DFT results

| crystal | method | remark | log10(k_f/s⁻¹) at 200 °C, per site at unit coverages | log10(k_f/s⁻¹) at 300 °C, per site at unit coverages | log10(k_f/s⁻¹) at 400 °C, per site at unit coverages |
|---|---|---|---|---|---|
| SiI(ads) + H(ads) → HI(ads) + Si(ads) on Si-terminated tetragonal MoSi2(112) | harmonic transition-state theory on r²SCAN+rVV10//rev-vdW-DF2 | the same calculation in rev-vdW-DF2 missed its lab check on barriers; the surface itself rearranges; only an estimate, as no saddle converged | -2.2 | 0.5 | 2.3 |